Simulation summary

r2SCAN+rVV10 gives a surface O atom (bonded to H and Si, and to Al of the adsorbate; level with the adsorbate-free surface's top heavy atom) beside the adsorbed product of the step O-AlCl2* + NH3 → O-AlCl(NH2)* + HCl (earlier: AlCl3 monomer binds at O-H and loses Cl as HCl) on α-cristobalite SiO2(101) with 4.9 single silanols per nm² (coverage 0.61 per nm²) (remark: the product may have lower forms) an internuclear distance of the oxygen-hydrogen bond of 0.97 Å, an internuclear distance of the oxygen-silicon bond of 1.70 Å and a surface–adsorbate O–Al bond length of 1.93 Å.